Simulation summary

Task: estimate the DD-RSH-CAM result for O vacancy in HfZrO4 (P21) (site 2a at 0.43 0.14 0.37) (remark: further charges may be stable).
Answer: transition level above valence band (+2/+1) 4.25 eV, transition level below conduction band (+2/+1) 2.48 eV, transition level above valence band (+1/0) 4.76 eV, transition level below conduction band (+1/0) 1.98 eV, transition level above valence band (0/-2) 5.73 eV and transition level below conduction band (0/-2) 1.01 eV

Task: estimate the DD-RSH-CAM result for an O vacancy in Ga1 La1 O5 Sr2 (Fmmm) (site 8e at 0.25 0.25 0) (remark: further charges may be stable).
Answer: transition level above valence band (+2/+1) 4.39 eV, transition level below conduction band (+2/+1) 1.91 eV, transition level above valence band (+1/0) 5.26 eV and transition level below conduction band (+1/0) 1.04 eV

Task: estimate the DD-RSH-CAM result for an Al vacancy in Al1 Ir1 Mg1 Ti1 (F-43m).
Answer: transition level above valence band (0/-1) 0.01 eV, transition level below conduction band (0/-1) 1.43 eV, transition level above valence band (-1/-2) 0.04 eV, transition level below conduction band (-1/-2) 1.40 eV, transition level above valence band (-2/-3) 0.10 eV and transition level below conduction band (-2/-3) 1.35 eV

Q: What does hybrid DFT (HSE06) give for Mg vacancy in Mg3TeSe2 (Cc) (site 4a at 0.03 0.41 0.02)?
A: The transition level above valence band (+2/0) is 0.78 eV, the transition level below conduction band (+2/0) is 2.46 eV, the transition level above valence band (0/-1) is 1.25 eV, the transition level below conduction band (0/-1) is 1.99 eV, the transition level above valence band (-1/-2) is 1.72 eV and the transition level below conduction band (-1/-2) is 1.53 eV.

Q: What does hybrid DFT (HSE06) give for a Tb atom occupying a Sr lattice site in Bi1 N1 Sr3 (Pm-3m) (remark: 4f levels left out)?
A: The transition level above valence band (+1/0) is 0.92 eV and the transition level below conduction band (+1/0) is 0.00 eV.

Task: estimate the PBE0 result for a Si atom occupying a Zr lattice site adjacent to a Sc atom occupying a Zr lattice site in m-ZrO2 (remark: some electrons of Sc_Zr–Si_Zr(-2) may be the host's own; some electrons of Sc_Zr–Si_Zr(-3) may be the host's own).
Answer: transition level above valence band (-2/-3) 5.50 eV

Task: estimate the hybrid DFT (HSE06) result for a Ce atom occupying a Cd lattice site in chalcopyrite CdSiP2.
Answer: transition level above valence band (+1/0) 1.98 eV and transition level below conduction band (+1/0) 0.03 eV

Task: estimate the r²SCAN+rVV10 with HSE06 band edges result for a F atom occupying a Se lattice site in wurtzite-stannite Ag2HgSnSe4 (site 4b at 0.26 0.16 0.37).
Answer: transition level above valence band (+1/0) 0.43 eV and transition level below conduction band (+1/0) 0.01 eV